Calculated properties

DFT (r2SCAN) run on (21-31)-oriented Sr3Ga3Ge2SbO14 surface (P321, #150) finished: surface energy γ = 1.2 J m⁻²
DFT (r2SCAN) run on titanium(IV) nitride (Ti3N4) (P-3m1, #164) finished: crystallographic density Dx = 4.97 g cm⁻³, crystal binding energy relative to isolated atoms = 6.25 eV/atom, N(EF) = 0.31 per eV per atom
DFT (r2SCAN) run on Co2NiSi (Cmcm) finished: maximum atomic magnetic moment μ_max = 1.54 μB, magnetization = 0.00 T, magnitude of the spin polarisation P at the Fermi energy = 0.00 %, energy gain of the FM state over the most stable alternative spin configuration = -38 meV per magnetic atom
rev-vdW-DF2 run on (0001)-oriented InTe2 surface (P-3m1, #164) finished: work function Φ = 5.5 eV